First-principles data

When Mg4O7Te (space group F-43m, No. 216) (ε_biax = -3.6% in the (001) plane) is calculated with PBEsol, the computed min. direct gap is 0.773 eV.
We ran HSE06 on HfN8Si5 (space group Pm, No. 6) and found that its computed min. direct gap is 4.261 eV.